{"formula": "FeNiZn₂ intermetallic", "sg": "No. 123", "xc": "LDA", "magnetic moment [μB/atom]": 0.57}
{"formula": "TaFe₂Pt intermetallic", "sg": "No. 119", "case": "(100) slab, d_slab = 3.7 Å", "xc": "HSE06", "magnetic moment [μB/atom]": 1.17}
{"formula": "Ru4FeAl5", "sg": "P4/mmm", "case": "(110) surface, 8.4 Å film", "xc": "r2SCAN", "magnetic moment [μB/atom]": 0.36}
{"formula": "cobalt nickel silicide (CoNiSi)", "sg": "No. 62", "case": "(110) slab, d_slab = 4.4 Å", "xc": "HSE06", "magnetic moment [μB/atom]": 0.56}